First-principles data

compound	case	theory	remark	formation plus migration energy for long-range diffusion, from the lowest-energy site, charge state +2 [eV]
oxygen vacancy in 3:2:1 amorphous In-Ga-Zn oxide (In:Ga:Zn cation ratio)	174-atom sample no. 1, Fermi level at the conduction band minimum, against ½O2	r²SCAN	a learned potential made the glass; not checked against measurements	3.39